ZrHfSe2Te2, sheet; DFT (LDA) (remark: doubtful); WF 5.02 eV
H2MnO2, atomically thin sheet, -1% in-plane biaxial strain; hybrid DFT (HSE06); largest local magnetic moment (spin contribution) 4.598 μB